Formula, Symmetry, Method, Birefringence δ, Refractive index
N7TaZr4, "C2/m, #12", "HSE06, of the electrons alone, at long wavelengths", 0.484, 3.231
O6ScY3, "R-3, #148", "r²SCAN0, of the electrons alone, at long wavelengths", 0.018, 1.869
B4Cu4Se7Te, "P1, #1", "HSE06, of the electrons alone, at long wavelengths", 0.077, 2.802
CLi2N2, "I4/mmm, #139", "r²SCAN, of the electrons alone, at long wavelengths", 0.413, 1.620